Calculated properties

Task: estimate the rev-vdW-DF2 result for the band of the symmetric As-H stretch of AsH2 bonded to Ge (one mode per cell) at the reacting site after the step AsH3(g) → AsH2* + H* (at the two atoms of one dimer (bare Ge and bare Ge)) on Si(001)-(2×1) slab with the remaining surface sites passivated by hydrogen (A_cell = 2.4 nm²) (remark: the product may have lower forms).
Answer: harmonic frequency ω 2065 cm⁻¹